Relaxed structures from a DFT study of Ni(dmap)2 adsorbed on Al/Ni-terminated NiAl(110) precovered with 21.9 Ni per nm²

They can include metastable forms and reference structures, such as a clean host or a free molecule. Learned potentials proposed many of the starting structures, and made any amorphous part.

A slab (Al56C10H24N2Ni93O2), relaxed in rev-vdW-DF2 with the first 56 atoms held:
187
Lattice="14.112 0 0 -4.704 11.6418 0 0 0 27.5" pbc="T T F"
Ni 0 0 6
Ni 7.056 0 6
Al 4.704 0.832 6
Al 11.76 0.832 6
Ni 2.352 1.663 6
Ni 9.408 1.663 6
Al 0 2.495 6
Al 7.056 2.495 6
Ni 4.704 3.326 6
Ni 11.76 3.326 6
Al 2.352 4.158 6
Al 9.408 4.158 6
Ni 0 4.989 6
Ni 7.056 4.989 6
Al -2.352 5.821 6
Al 4.704 5.821 6
Ni 2.352 6.652 6
Ni 9.408 6.652 6
Al 0 7.484 6
Al 7.056 7.484 6
Ni -2.352 8.316 6
Ni 4.704 8.316 6
Al 2.352 9.147 6
Al 9.408 9.147 6
Ni 0 9.979 6
Ni 7.056 9.979 6
Al -2.352 10.81 6
Al 4.704 10.81 6
Ni 3.528 0 8.037
Ni 10.584 0 8.037
Al 1.176 0.832 8.037
Al 8.232 0.832 8.037
Ni 5.88 1.663 8.037
Ni 12.936 1.663 8.037
Al 3.528 2.495 8.037
Al 10.584 2.495 8.037
Ni 1.176 3.326 8.037
Ni 8.232 3.326 8.037
Al -1.176 4.158 8.037
Al 5.88 4.158 8.037
Ni 3.528 4.989 8.037
Ni 10.584 4.989 8.037
Al 1.176 5.821 8.037
Al 8.232 5.821 8.037
Ni -1.176 6.652 8.037
Ni 5.88 6.652 8.037
Al 3.528 7.484 8.037
Al 10.584 7.484 8.037
Ni 1.176 8.316 8.037
Ni 8.232 8.316 8.037
Al -1.176 9.147 8.037
Al 5.88 9.147 8.037
Ni -3.528 9.979 8.037
Ni 3.528 9.979 8.037
Al 1.176 10.81 8.037
Al 8.232 10.81 8.037
Al -0.016 2.47 10.007
Al 7.038 2.464 10.041
Ni 4.709 3.305 10.007
Ni 11.759 3.307 10.018
Al -0.021 7.468 10.033
Al 7.044 7.483 10.049
Ni 0.025 0.013 10.147
Ni 7.085 0.011 10.149
Al 4.72 0.811 10.056
Al 11.764 0.801 10.052
Ni 2.339 1.665 10.086
Ni 9.378 1.652 10.081
Al 2.398 4.203 10.076
Al 9.442 4.197 10.05
Ni 0.038 4.995 10.085
Ni 7.065 4.997 10.07
Al 4.661 5.809 10.084
Al 11.736 5.814 10.062
Ni 2.328 6.654 10.086
Ni 9.396 6.664 10.091
Ni -2.327 8.345 10.1
Ni 4.732 8.337 10.092
Al 2.356 9.16 10.061
Al 9.404 9.168 10.061
Ni -0.021 9.946 10.138
Al -2.338 10.826 10.057
Al 4.721 10.816 10.051
Ni 7.031 9.949 10.16
Ni 1.166 3.285 11.858
Ni 8.245 3.333 11.873
Ni 3.55 0.005 12.004
Ni 12.915 1.697 11.994
Al 10.565 2.482 12.012
Al 3.51 2.552 12.025
Al -1.179 4.146 12.012
Al 5.88 4.138 12.008
Ni -1.186 6.616 11.976
Ni 5.843 6.646 11.969
Ni 1.153 8.184 11.951
Ni 8.213 8.273 11.984
Ni -3.504 10.068 11.996
Ni 3.584 10.071 11.996
Ni 5.895 11.601 12.015
Ni 5.833 1.672 12.062
Al 3.54 7.579 12.053
Al 10.607 7.554 12.058
Al 1.19 10.754 12.123
Ni 10.595 5.022 12.182
Al 8.2 5.79 12.202
Al 8.235 10.795 12.171
Al 1.169 5.686 12.299
Al 1.167 0.887 12.388
Al 8.227 0.903 12.408
Al -1.16 9.14 12.403
Ni 3.636 5.139 12.542
Al 5.895 9.119 12.641
Ni 11.766 3.244 13.905
Ni 0.032 3.199 13.959
Ni 7.078 3.163 13.96
Ni 4.709 3.286 13.952
Ni 9.412 3.256 14.014
Ni 2.37 3.389 14.009
Ni 2.354 6.955 13.977
Ni 9.402 7.034 13.981
Ni 0.01 7.149 14.018
Ni 7.049 7.197 13.99
Ni 3.505 1.343 14.109
Ni 10.572 1.28 14.119
Ni 5.921 5.187 14.119
Ni -2.333 7.089 14.122
Ni 4.717 7.087 14.127
Ni 1.199 9.077 14.132
Ni 4.717 10.932 14.087
Ni -2.335 10.984 14.07
Ni 2.401 11.041 14.138
Ni -1.142 5.171 14.161
Ni -3.511 9.011 14.162
Ni 3.529 8.99 14.152
Ni 8.268 9.075 14.244
Ni 7.019 10.934 14.227
Ni -0.019 11.003 14.169
Ni 9.475 11.029 14.187
Ni 12.939 1.274 14.348
Ni 5.87 1.303 14.476
Ni 8.206 5.143 14.485
Ni 8.285 1.313 14.747
Ni 1.234 1.359 14.703
Ni 10.609 5.146 14.652
Ni 1.114 5.163 14.728
Ni -1.17 9.043 14.734
Ni 3.613 5.179 15.087
Ni 5.864 8.986 15.149
H 1.71 8.14 16.212
H 7.684 6.261 16.275
H 4.405 2.731 16.593
H 6.27 4.447 16.639
H 3.145 9.865 16.656
H 5.067 11.521 16.67
O 3.821 5.463 16.968
O 5.563 8.796 17.041
Ni 4.685 7.138 17.056
H 1.536 6.754 17.322
C 1.729 7.834 17.269
C 7.638 6.496 17.354
H 7.815 7.573 17.472
H 2.948 3.019 17.574
C 4.045 3.088 17.572
C 5.984 4.718 17.672
C 3.397 9.565 17.69
C 5.373 11.158 17.667
H 6.471 11.204 17.72
C 4.485 4.517 17.829
N 3.053 8.125 17.841
H 0.939 8.386 17.812
H 8.42 5.919 17.882
N 6.301 6.157 17.871
C 4.893 9.738 17.895
H 9.657 0.19 18.43
H 4.442 2.422 18.355
H 6.57 4.091 18.373
H 2.799 10.181 18.39
H 4.183 4.785 18.864
H 5.156 9.454 18.937
C 6.298 6.496 19.312
H 2.821 6.665 19.346
C 3.008 7.744 19.27
H 6.461 7.575 19.426
H 7.117 5.957 19.825
H 5.348 6.214 19.778
H 3.948 7.993 19.773
H 2.184 8.284 19.775

A slab (Al56C10H24N2Ni93O2, net moment 8 μB), relaxed in rev-vdW-DF2 with the first 56 atoms held:
187
Lattice="14.112 0 0 -4.704 11.6418 0 0 0 27.5" pbc="T T F"
Ni 0 0 6
Ni 7.056 0 6
Al 4.704 0.832 6
Al 11.76 0.832 6
Ni 2.352 1.663 6
Ni 9.408 1.663 6
Al 0 2.495 6
Al 7.056 2.495 6
Ni 4.704 3.326 6
Ni 11.76 3.326 6
Al 2.352 4.158 6
Al 9.408 4.158 6
Ni 0 4.989 6
Ni 7.056 4.989 6
Al -2.352 5.821 6
Al 4.704 5.821 6
Ni 2.352 6.652 6
Ni 9.408 6.652 6
Al 0 7.484 6
Al 7.056 7.484 6
Ni -2.352 8.316 6
Ni 4.704 8.316 6
Al 2.352 9.147 6
Al 9.408 9.147 6
Ni 0 9.979 6
Ni 7.056 9.979 6
Al -2.352 10.81 6
Al 4.704 10.81 6
Ni 3.528 0 8.037
Ni 10.584 0 8.037
Al 1.176 0.832 8.037
Al 8.232 0.832 8.037
Ni 5.88 1.663 8.037
Ni 12.936 1.663 8.037
Al 3.528 2.495 8.037
Al 10.584 2.495 8.037
Ni 1.176 3.326 8.037
Ni 8.232 3.326 8.037
Al -1.176 4.158 8.037
Al 5.88 4.158 8.037
Ni 3.528 4.989 8.037
Ni 10.584 4.989 8.037
Al 1.176 5.821 8.037
Al 8.232 5.821 8.037
Ni -1.176 6.652 8.037
Ni 5.88 6.652 8.037
Al 3.528 7.484 8.037
Al 10.584 7.484 8.037
Ni 1.176 8.316 8.037
Ni 8.232 8.316 8.037
Al -1.176 9.147 8.037
Al 5.88 9.147 8.037
Ni -3.528 9.979 8.037
Ni 3.528 9.979 8.037
Al 1.176 10.81 8.037
Al 8.232 10.81 8.037
Al 11.772 0.821 10.044
Al -0.019 2.469 10.027
Ni 4.688 3.326 10
Ni 11.776 3.326 10
Al 2.371 4.184 10.027
Al 4.692 5.831 10.044
Al -0.013 7.468 10.039
Al 7.038 7.468 10.05
Al -2.339 10.826 10.039
Al 4.722 10.827 10.05
Ni 0.019 0.014 10.138
Al 4.734 0.823 10.091
Ni 2.333 1.647 10.083
Ni 9.374 1.67 10.078
Al 7.004 2.429 10.058
Al 9.46 4.224 10.058
Ni 0.019 5.006 10.083
Ni 7.09 4.983 10.078
Al 11.73 5.829 10.091
Ni 2.333 6.638 10.138
Ni 9.383 6.661 10.112
Ni -2.322 8.349 10.098
Ni 4.724 8.346 10.143
Al 2.356 9.132 10.066
Al 9.404 9.162 10.066
Ni -0.03 9.945 10.098
Ni 7.036 9.948 10.143
Ni 2.376 11.633 10.112
Ni 8.232 3.326 11.82
Ni 1.176 3.326 11.856
Ni 3.518 0.012 12
Ni 10.622 0.013 11.985
Ni 12.877 1.706 12.036
Al 3.512 2.481 12.021
Al 10.576 2.589 11.983
Al 5.888 4.064 11.983
Al -1.16 4.172 12.021
Ni 3.587 4.946 12.036
Ni -1.166 6.64 12.001
Ni 5.843 6.64 11.985
Ni 1.133 8.183 11.983
Ni 8.198 8.209 11.984
Ni -3.485 10.111 11.983
Ni 3.562 10.085 11.984
Al 3.518 7.527 12.133
Al 10.593 7.602 12.058
Al 1.167 10.692 12.058
Al 8.242 10.767 12.133
Al 1.141 0.93 12.389
Al 8.293 0.972 12.378
Ni 5.8 1.503 12.395
Ni 10.664 5.15 12.395
Al 1.211 5.723 12.389
Al 8.172 5.681 12.378
Al -1.176 9.147 12.412
Al 5.88 9.147 12.445
Ni 7.073 3.204 13.938
Ni 4.711 3.296 13.915
Ni 9.391 3.448 13.938
Ni 11.753 3.357 13.915
Ni 10.551 1.409 14.039
Ni 0.023 3.281 13.982
Ni 2.329 3.371 13.982
Ni 5.913 5.244 14.039
Ni 9.387 7.01 13.973
Ni 7.048 7.229 14.041
Ni 4.712 11.065 14.041
Ni 2.373 11.284 13.973
Ni -2.35 7.15 14.116
Ni 0.001 7.248 14.081
Ni 2.309 7.187 14.148
Ni -3.535 9.062 14.138
Ni 1.183 9.232 14.138
Ni -2.353 11.046 14.081
Ni -0.002 11.144 14.116
Ni 9.451 11.107 14.148
Ni 3.506 1.396 14.188
Ni -1.153 5.256 14.188
Ni 4.72 7.218 14.174
Ni 8.252 9.137 14.188
Ni 3.508 9.158 14.188
Ni 7.04 11.076 14.174
Ni 12.93 1.388 14.43
Ni 3.534 5.264 14.43
Ni 1.218 1.406 14.726
Ni 1.134 5.247 14.726
Ni -1.176 9.147 14.738
Ni 5.88 9.147 14.794
Ni 8.374 1.448 14.895
Ni 8.09 5.205 14.895
Ni 5.836 1.439 14.984
Ni 10.628 5.213 14.984
H 10.952 1.827 16.416
H 5.512 4.822 16.416
O 7.16 1.676 16.489
O 9.303 4.976 16.489
Ni 8.232 3.326 16.577
H 9.257 7.766 16.671
H 2.5 10.528 16.672
H 7.132 6.376 16.85
H 9.331 0.275 16.85
H 10.78 7.083 17.293
H 0.979 11.213 17.293
C 10.925 2.094 17.483
C 5.539 4.556 17.483
C 9.704 7.191 17.499
C 2.054 11.104 17.499
C 7.419 0.818 17.635
H 11.322 3.114 17.586
H 5.143 3.535 17.587
C 9.044 5.834 17.635
C 8.931 0.713 17.784
C 7.531 5.938 17.784
H 11.57 1.39 18.045
N 9.536 2.053 17.976
N 6.928 4.598 17.976
H 4.893 5.259 18.045
H 9.581 7.764 18.431
H 2.176 10.531 18.432
H 6.987 1.349 18.507
H 9.476 5.304 18.507
H 9.204 0.036 18.618
H 7.259 6.616 18.618
C 9.564 2.368 19.413
C 6.9 4.284 19.413
H 6.552 3.253 19.564
H 9.913 3.399 19.563
H 10.261 1.687 19.94
H 8.569 2.252 19.854
H 7.896 4.4 19.854
H 6.204 4.964 19.94

A slab (Al56C10H24N2Ni93O2, net moment 7.9 μB), relaxed in rev-vdW-DF2 with the first 56 atoms held:
187
Lattice="14.112 0 0 -4.704 11.6418 0 0 0 27.5" pbc="T T F"
Ni 0 0 6
Ni 7.056 0 6
Al 4.704 0.832 6
Al 11.76 0.832 6
Ni 2.352 1.663 6
Ni 9.408 1.663 6
Al 0 2.495 6
Al 7.056 2.495 6
Ni 4.704 3.326 6
Ni 11.76 3.326 6
Al 2.352 4.158 6
Al 9.408 4.158 6
Ni 0 4.989 6
Ni 7.056 4.989 6
Al -2.352 5.821 6
Al 4.704 5.821 6
Ni 2.352 6.652 6
Ni 9.408 6.652 6
Al 0 7.484 6
Al 7.056 7.484 6
Ni -2.352 8.316 6
Ni 4.704 8.316 6
Al 2.352 9.147 6
Al 9.408 9.147 6
Ni 0 9.979 6
Ni 7.056 9.979 6
Al -2.352 10.81 6
Al 4.704 10.81 6
Ni 3.528 0 8.037
Ni 10.584 0 8.037
Al 1.176 0.832 8.037
Al 8.232 0.832 8.037
Ni 5.88 1.663 8.037
Ni 12.936 1.663 8.037
Al 3.528 2.495 8.037
Al 10.584 2.495 8.037
Ni 1.176 3.326 8.037
Ni 8.232 3.326 8.037
Al -1.176 4.158 8.037
Al 5.88 4.158 8.037
Ni 3.528 4.989 8.037
Ni 10.584 4.989 8.037
Al 1.176 5.821 8.037
Al 8.232 5.821 8.037
Ni -1.176 6.652 8.037
Ni 5.88 6.652 8.037
Al 3.528 7.484 8.037
Al 10.584 7.484 8.037
Ni 1.176 8.316 8.037
Ni 8.232 8.316 8.037
Al -1.176 9.147 8.037
Al 5.88 9.147 8.037
Ni -3.528 9.979 8.037
Ni 3.528 9.979 8.037
Al 1.176 10.81 8.037
Al 8.232 10.81 8.037
Al -0.028 2.455 10.026
Ni 4.703 3.327 9.99
Ni 11.762 3.327 10.012
Al 9.44 4.197 10.022
Al -0.019 7.468 10.04
Al 7.045 7.465 10.046
Al -2.338 10.828 10.046
Al 4.726 10.826 10.038
Ni 7.084 0.001 10.11
Al 4.746 0.837 10.09
Al 11.773 0.822 10.058
Ni 2.357 1.677 10.082
Ni 9.364 1.656 10.085
Al 7.014 2.443 10.078
Al 2.393 4.208 10.083
Ni 0.046 4.996 10.089
Ni 7.055 4.977 10.083
Al 4.664 5.817 10.093
Al 11.75 5.832 10.058
Ni 2.325 6.649 10.112
Ni 9.393 6.65 10.118
Ni -2.325 8.347 10.125
Ni 4.734 8.343 10.105
Al 2.352 9.146 10.059
Al 9.408 9.143 10.052
Ni 7.031 9.946 10.121
Ni -0.028 9.951 10.106
Ni -4.69 11.639 10.111
Ni 8.257 3.367 11.849
Ni 1.153 3.279 11.863
Ni 3.554 0.028 11.98
Ni 10.595 0.012 12
Al 10.582 2.503 12
Al 3.527 2.583 12.026
Al -1.17 4.149 12.003
Al 5.881 4.076 12.02
Ni -1.183 6.642 12.004
Ni 5.864 6.632 11.983
Ni 1.127 8.176 11.982
Ni 8.213 8.242 11.978
Ni -3.51 10.041 11.974
Ni 3.581 10.118 11.976
Ni 12.914 1.652 12.104
Ni 10.609 4.995 12.094
Al 10.597 7.531 12.106
Al 3.522 7.608 12.063
Al 1.188 10.687 12.064
Al 8.22 10.755 12.098
Al 1.193 0.861 12.252
Al 8.219 5.777 12.282
Al 8.238 0.97 12.364
Al 1.173 5.676 12.379
Al 5.887 9.143 12.408
Al -1.181 9.153 12.416
Ni 5.744 1.499 12.483
Ni 3.679 5.167 12.504
Ni 7.065 3.168 13.943
Ni 11.761 3.331 13.901
Ni 0.014 3.319 13.977
Ni 4.71 3.332 14.025
Ni 9.396 3.354 13.964
Ni 2.353 3.501 13.961
Ni 2.352 7.035 14.025
Ni 7.049 7.237 14.038
Ni -2.339 11.064 14.022
Ni 2.357 11.258 14.029
Ni 3.5 1.428 14.101
Ni 10.565 1.385 14.128
Ni 5.918 5.237 14.099
Ni -1.156 5.281 14.13
Ni 4.702 7.156 14.1
Ni 9.374 7.15 14.078
Ni 0.012 7.256 14.068
Ni 3.502 9.104 14.142
Ni 4.696 11.047 14.063
Ni 0.006 11.142 14.092
Ni 9.444 11.159 14.06
Ni -2.331 7.218 14.171
Ni -3.533 9.125 14.193
Ni 1.205 9.194 14.153
Ni 8.239 9.184 14.187
Ni 7.04 11.093 14.164
Ni 1.227 1.455 14.529
Ni 10.594 5.249 14.54
Ni 12.93 1.418 14.552
Ni 8.188 5.214 14.578
Ni 5.861 9.129 14.739
Ni 8.319 1.403 14.786
Ni 1.086 5.259 14.812
Ni -1.153 9.178 14.75
Ni 5.828 1.437 15.037
Ni 3.598 5.223 15.055
H 7.434 4.238 16.391
H 2.254 1.011 16.566
H 4.077 7.676 16.72
Ni 4.477 3.22 16.788
H 6.001 5.988 16.77
H -0.621 11.621 16.764
O 5.45 1.554 16.875
O 3.554 4.926 16.907
H 1.343 2.493 16.996
H 1.63 10.685 17.146
C 1.92 1.648 17.402
C 4.753 0.463 17.504
C 7.403 3.996 17.468
H 7.626 2.926 17.576
H 2.589 7.295 17.62
C 3.687 7.256 17.663
C 5.672 5.686 17.781
C 4.157 5.824 17.853
N 6.058 4.272 17.988
H 8.171 4.596 17.995
C 1.052 11.075 17.997
H 1.264 1.044 18.06
N 3.08 2.163 18.151
H 6.175 6.345 18.518
H 4.033 7.886 18.499
H 0.537 10.23 18.479
C 3.92 1.048 18.639
H 1.751 11.528 18.718
H 2.032 3.845 18.849
H 3.809 5.482 18.849
H 3.293 0.26 19.103
C 2.556 2.971 19.261
H 4.595 1.446 19.413
C 6.064 3.936 19.419
H 6.256 2.862 19.539
H 1.846 2.383 19.875
H 3.373 3.307 19.909
H 5.107 4.191 19.886
H 6.863 4.497 19.943

A slab (Al56C10H24N2Ni93O2, net moment 8 μB), relaxed in rev-vdW-DF2 with the first 56 atoms held:
187
Lattice="14.112 0 0 -4.704 11.6418 0 0 0 27.5" pbc="T T F"
Ni 0 0 6
Ni 7.056 0 6
Al 4.704 0.832 6
Al 11.76 0.832 6
Ni 2.352 1.663 6
Ni 9.408 1.663 6
Al 0 2.495 6
Al 7.056 2.495 6
Ni 4.704 3.326 6
Ni 11.76 3.326 6
Al 2.352 4.158 6
Al 9.408 4.158 6
Ni 0 4.989 6
Ni 7.056 4.989 6
Al -2.352 5.821 6
Al 4.704 5.821 6
Ni 2.352 6.652 6
Ni 9.408 6.652 6
Al 0 7.484 6
Al 7.056 7.484 6
Ni -2.352 8.316 6
Ni 4.704 8.316 6
Al 2.352 9.147 6
Al 9.408 9.147 6
Ni 0 9.979 6
Ni 7.056 9.979 6
Al -2.352 10.81 6
Al 4.704 10.81 6
Ni 3.528 0 8.037
Ni 10.584 0 8.037
Al 1.176 0.832 8.037
Al 8.232 0.832 8.037
Ni 5.88 1.663 8.037
Ni 12.936 1.663 8.037
Al 3.528 2.495 8.037
Al 10.584 2.495 8.037
Ni 1.176 3.326 8.037
Ni 8.232 3.326 8.037
Al -1.176 4.158 8.037
Al 5.88 4.158 8.037
Ni 3.528 4.989 8.037
Ni 10.584 4.989 8.037
Al 1.176 5.821 8.037
Al 8.232 5.821 8.037
Ni -1.176 6.652 8.037
Ni 5.88 6.652 8.037
Al 3.528 7.484 8.037
Al 10.584 7.484 8.037
Ni 1.176 8.316 8.037
Ni 8.232 8.316 8.037
Al -1.176 9.147 8.037
Al 5.88 9.147 8.037
Ni -3.528 9.979 8.037
Ni 3.528 9.979 8.037
Al 1.176 10.81 8.037
Al 8.232 10.81 8.037
Al 11.761 0.804 10.049
Al -0.015 2.469 10.014
Al 7.036 2.463 10.002
Ni 4.699 3.307 10.009
Ni 11.767 3.306 10
Al -0.011 7.477 10.044
Al 7.042 7.475 10.046
Ni 0.018 0.009 10.149
Al 4.712 0.801 10.051
Ni 2.324 1.649 10.074
Ni 9.384 1.66 10.073
Al 2.39 4.202 10.054
Al 9.461 4.212 10.066
Ni 0.022 5.005 10.078
Ni 7.098 5.002 10.073
Al 4.681 5.821 10.06
Al 11.723 5.814 10.084
Ni 2.336 6.66 10.111
Ni 9.385 6.657 10.1
Ni -2.329 8.338 10.103
Ni 4.729 8.344 10.11
Al 2.353 9.166 10.075
Al 9.4 9.16 10.07
Al -2.342 10.818 10.055
Al 4.713 10.825 10.055
Ni 7.083 0.012 10.153
Ni -0.022 9.948 10.154
Ni 7.031 9.947 10.152
Ni 1.179 3.311 11.85
Ni 8.235 3.294 11.827
Ni 10.579 0.001 12.008
Ni 5.87 1.681 12.001
Ni 12.887 1.705 11.991
Al 3.503 2.486 12.004
Al 10.56 2.549 12.002
Al -1.18 4.145 12
Al 5.885 4.128 11.979
Ni -1.186 6.627 11.977
Ni 5.862 6.632 11.977
Ni 1.151 8.221 11.985
Ni 8.202 8.2 11.992
Ni -3.501 10.079 12
Ni 3.562 10.112 12.013
Ni -1.164 11.627 12.012
Al 3.539 7.567 12.078
Al 10.583 7.573 12.062
Al 8.231 10.774 12.149
Ni 3.57 5.028 12.182
Al 1.187 10.777 12.165
Al 1.158 5.722 12.306
Al 8.198 5.674 12.332
Al 1.145 0.902 12.404
Al -1.166 9.134 12.437
Al 5.888 9.146 12.446
Ni 10.66 5.119 12.468
Al 8.227 0.968 12.562
Ni 0.022 3.191 13.949
Ni 7.091 3.171 13.908
Ni 4.693 3.262 13.886
Ni 11.752 3.285 13.917
Ni 2.335 3.305 13.994
Ni 9.395 3.387 13.997
Ni 9.386 6.934 14
Ni 2.329 7.034 14.025
Ni 7.056 7.146 14.037
Ni -0.002 7.167 14.043
Ni 3.486 1.313 14.123
Ni 10.52 1.346 14.076
Ni -1.137 5.178 14.137
Ni 5.912 5.171 14.087
Ni -2.362 7.057 14.096
Ni 4.713 7.095 14.13
Ni -2.365 10.955 14.083
Ni 4.693 10.998 14.112
Ni -3.549 8.977 14.155
Ni 3.526 9.022 14.164
Ni 1.193 9.097 14.208
Ni 8.24 9.061 14.217
Ni -0.047 10.984 14.203
Ni 7.01 10.986 14.179
Ni 9.444 11.018 14.176
Ni 2.405 11.068 14.196
Ni 12.916 1.291 14.337
Ni 5.854 1.301 14.372
Ni 1.204 1.329 14.733
Ni 1.13 5.161 14.678
Ni 3.549 5.157 14.673
Ni -1.208 9.021 14.774
Ni 5.861 9.039 14.786
Ni 8.131 5.135 14.854
Ni 10.645 5.147 15.032
Ni 8.281 1.371 15.055
H 11.299 1.347 16.308
H 6.207 4.947 16.631
O 8.039 2.192 16.746
H 6.055 2.819 16.682
H 12.325 3.316 16.716
Ni 9.159 3.739 16.709
H -0.963 5.735 16.703
O 10.419 5.177 16.894
H 6.085 0.357 17.003
H 7.229 6.339 17.081
C 11.044 1.251 17.378
C 6.771 2.369 17.4
H 10.141 0.63 17.462
C 6.703 5.455 17.471
H -1.878 6.949 17.63
C 11.933 3.485 17.735
C -1.493 5.919 17.653
C 11.479 4.933 17.836
H 11.889 0.747 17.889
C 6.229 1.027 17.865
N 10.787 2.578 17.946
N 7.666 4.556 18.132
H 5.926 5.789 18.189
H 5.254 1.155 18.36
H 12.75 3.27 18.456
H -0.771 5.828 18.479
H 6.93 0.546 18.566
C 6.994 3.316 18.574
H 11.032 5.106 18.836
H 8.825 6.143 18.871
H 6.029 3.549 19.069
H 7.645 2.821 19.311
C 8.249 5.292 19.262
C 10.508 2.404 19.376
H 9.591 1.813 19.501
H 8.91 4.639 19.841
H 11.341 1.866 19.873
H 10.386 3.373 19.873
H 7.456 5.672 19.934
